A-La2O3, scandium at the lanthanum position, charge -1, spin 1/2, about Cs symmetry, nucleus: O with 4 La at 2.32 to 2.43 Å, 2.34 Å from the atom with the most spin, mean of 2 alike by DD-PBE0 on HSE06 geometries (remark: the cell is far too small for this state) → a_iso(¹⁷O) -1.76 MHz, anisotropic ¹⁷O hyperfine coupling constant b (A∥ = a + 2b) -3.72 MHz, e²qQ/h for ¹⁷O 0.94 MHz, net spin within the atom's Voronoi cell 0.071 electrons
monoclinic ZrO2 (space group P21/c), Ti on Zr's site next to interstitial O, charge +1, spin 1/2, about C1 symmetry, nucleus: O with 1 O at 1.35 Å, 1 Ti at 2.11 Å and 2 Zr at 2.37 to 2.42 Å, 1.35 Å from the atom with the most spin by PBEsol on HSE06 geometries → a_iso(¹⁷O) -12.2 MHz, anisotropic ¹⁷O hyperfine coupling constant b (A∥ = a + 2b) -40.7 MHz, e²qQ/h for ¹⁷O -13.7 MHz, net spin within the atom's Voronoi cell 0.229 electrons
m-HfO2, defect pair of zirconium at the hafnium position and an oxygen-site vacancy, charge +1, spin 1/2, on the O site with 3 Hf at a mean 2.08 Å, about C1 symmetry, nucleus: O with 3 Hf at 2.06 to 2.10 Å, 3.62 Å from the atom with the most spin by PBEsol on HSE06 geometries → a_iso(¹⁷O) -9.06 MHz, anisotropic ¹⁷O hyperfine coupling constant b (A∥ = a + 2b) -2.60 MHz, e²qQ/h for ¹⁷O 0.75 MHz, net spin within the atom's Voronoi cell 0.041 electrons
β-Ga2O3 (space group C2/m), Bi on Ga's site, charge +1, spin 1/2, on the Ga site with 6 O at a mean 2.00 Å, about Cs symmetry, nucleus: O with 3 Ga at 1.89 to 2.13 Å and 1 Bi at 2.20 Å, 2.2 Å from the atom with the most spin by PBEsol on HSE06 geometries → a_iso(¹⁷O) -38.4 MHz, anisotropic ¹⁷O hyperfine coupling constant b (A∥ = a + 2b) -15.5 MHz, net spin within the atom's Voronoi cell 0.097 electrons
α-Al2O3 (space group R-3c), defect pair of yttrium at the aluminum position and zinc at the aluminum position, charge +1, spin 1, about C1 symmetry, nucleus: O with 4 Al at 1.88 to 2.04 Å, 2.45 Å from the atom with the most spin by HSE → a_iso(¹⁷O) -11.1 MHz, anisotropic ¹⁷O hyperfine coupling constant b (A∥ = a + 2b) -12.9 MHz, e²qQ/h for ¹⁷O -1.13 MHz, EFG asymmetry parameter η 0.73, net spin within the atom's Voronoi cell 0.147 electrons, net s-electron spin within the atom's projector augmented-wave sphere 0.004 electrons
ZrHfO4 (space group Pc), tantalum at the hafnium position, polar orthorhombic phase, Hf and Zr in alternate (001) planes, charge -2, spin 1/2, about C1 symmetry, nucleus: O with 1 Ta at 2.06 Å, 1 Hf at 2.13 Å and 1 Zr at 2.15 Å, 2.06 Å from the atom with the most spin by DD-PBE0 on HSE06 geometries (remark: this charge is never the stable one) → a_iso(¹⁷O) 0.21 MHz, anisotropic ¹⁷O hyperfine coupling constant b (A∥ = a + 2b) -3.73 MHz, e²qQ/h for ¹⁷O 2.26 MHz, net spin within the atom's Voronoi cell 0.040 electrons
cubic Y2O3 (space group Ia-3), Sb on Y's site, charge -3, spin 1/2, on the Y site with 6 O at a mean 2.28 Å, about C2 symmetry, nucleus: O with 3 Y at 2.12 to 2.19 Å, 3.32 Å from the atom with the most spin, mean of 2 alike by HSE (remark: this charge is never the stable one) → a_iso(¹⁷O) -3.65 MHz, anisotropic ¹⁷O hyperfine coupling constant b (A∥ = a + 2b) -0.85 MHz, net spin within the atom's Voronoi cell 0.009 electrons, atomic p spin population ρp (PAW sphere) 0.003 electrons
hexagonal BN, defect pair of a nitrogen antisite on the boron site and oxygen at the nitrogen position, at the measured lattice, charge 0, spin 1/2, about Cs symmetry, nucleus: O with 2 B at 1.37 Å, part of the defect, 2.3 Å from the atom with the most spin by DD-PBE0 on HSE06 geometries → a_iso(¹⁷O) -24.3 MHz, anisotropic ¹⁷O hyperfine coupling constant b (A∥ = a + 2b) -4.35 MHz, e²qQ/h for ¹⁷O 6.03 MHz, net spin within the atom's Voronoi cell 0.023 electrons